First-principles data

formula & symmetry & system & method & remark & effective mass of electrons [m_0] \\
\hline
InGaSe2 & - & sheet, +1.5% biaxial strain in its plane & DFT-PBEsol & - & 0.16 \\
Cd3SeTe2 & I-4m2 & -3.6% uniaxial strain along [100] & DFT-PBE & doubtful: the gap is so narrow that the bands may be inverted & 0.04 \\
cubic strontium hafnium tin oxide (Sr₂HfSnO₆) & Fm3̄m & - & DFT-r2SCAN & - & 0.36 \\
orthorhombic yttrium scandium indium nitride (YSc₂In₂N₅) & Immm & -2% biaxial strain in the (100) plane & DFT-PBE & - & 0.60 \\
tetragonal indium bismuth selenide (In₂BiSe₄) & P4/nnc & - & DFT (LDA) & - & 0.27 \\
monoclinic ordered SnSe₀.₇₅S₁.₂₅ & Cm & +2.25% biaxial strain in the (001) plane, other dimensions held & PBE+D3(BJ) & - & 0.41 \\
K2SnGeI6 & Pm & - & DFT-PBEsol & doubtful & 0.26 \\
LaAlO3 & I4/mcm & +3% shear strain between [110] and [001] & PW91 & - & 0.66 \\
rhombohedral scandium aluminum oxide (ScAlO₃) & R32 & - & DFT-PBE & doubtful & 1.94 \\
trigonal ordered In₀.₂₅Ga₀.₇₅Se₀.₇₅S₀.₂₅ & P3m1 & - & DFT (LDA) & - & 0.10 \\
alpha-alane (AlH₃) & - & -0.8% biaxial strain in the (0001) plane & DFT-PBE & - & 0.31 \\
half-Heusler TiPtGe & - & +1.6% biaxial strain in the (001) plane, other dimensions held & PBE+SOC & doubtful & 0.53 \\
trigonal TiSiO₄ & P3̄m1 & at 8 GPa & DFT-PBEsol & - & 1.21 \\
rock-salt SrS & Fm-3m & at 4.5 GPa & DFT-r2SCAN & - & 0.39 \\
gold chloride (AuCl) & - & freestanding sheet, -1% biaxial strain in its plane & WC & - & 3.04 \\
monoclinic ordered Na₀.₅Li₀.₅AlO₂ & Pc & +2% biaxial strain in the (100) plane, other dimensions held & DFT-PBE & - & 0.45 \\
trigonal PbZnSSe & P3m1 & - & DFT-PBE & - & 0.42 \\
CdHgZn2S4 & P3m1 & - & PBEsol+D3(BJ) & - & 0.12 \\
tetragonal Pb₃Sn₂Se₂Te₃ & I4mm & +3% uniaxial strain along [110], other dimensions held & DFT-PBE & - & 0.50 \\
ordered ZnSe₀.₅Te₀.₅ & - & freestanding sheet, on the lattice of Sn2SeTe & DFT-PBEsol & doubtful: a control may not isolate what it is meant to, or may not be quite as described & 0.36 \\
orthorhombic barium lead titanium oxide (BaPbTi₂O₆) & Pmm2 & on the lattice of BaPbZr2O6 & DFT-PBE & doubtful & 0.89 \\
monoclinic ordered Ge₀.₅Si₀.₅O₂ & C2 & at 3 GPa & DFT (LDA) & - & 0.52 \\
YScAl2O6 & P-3m1 & on the lattice of YLuAl2O6 & revTPSS & - & 0.39 \\
Li6PAs & P-6m2 & +4.5% biaxial strain in the (10-10) plane, other dimensions held & DFT-PBEsol & - & 0.31 \\